DFT-r2SCAN run on Bi₃AsO₇ in #20 finished: average partial charge on bismuth by Bader partitioning = 1.99 e, average partial charge on arsenic by Bader partitioning = 2.79 e, average partial charge on oxygen by Bader partitioning = -1.25 e
DFT-r2SCAN run on Sc8PtIn3 in P63mc finished: Sc–Pt nearest-neighbor distance = 2.62 Å, Sc–In nearest-neighbor distance = 2.90 Å
r2SCAN+rVV10 run on Hg₃As₂Br₂ in #2 finished: per-atom electron population of the occupied Br(4p) states = 5.6, occupied Br 4p band center relative to the valence band maximum = -3.07 eV
DFT-r2SCAN run on Pd₆Bi in #166 finished: partial DOS of Pd 4d states at EF per eV and Pd atom = 0.44, partial DOS of Bi 6s states at EF per eV and Bi atom = 0.056, partial DOS of Bi 6p states at EF per eV and Bi atom = 0.30